First-principles data

## vitreous GeSe, reaction Ge-Se + CH3OH → Ge-OCH3 + H-Se of one molecule with one Ge-Se bond, single typical bond, r = 2.42 Å, nearest neighbors 3 Se + 1 Ge for the attacked Ge and 2 Ge for the leaving Se, θ(Ge–Se–Ge) = 93°
r2SCAN+rVV10 results
remark: a learned potential made the glass
calculated Eg (Γ point, unreacted cell without the molecule): 0.90 eV
calculated Γ-point band gap of the supercell in the pre-reaction complex: 0.95 eV
calculated zone-centre energy gap of the cell at the product geometry: 0.79 eV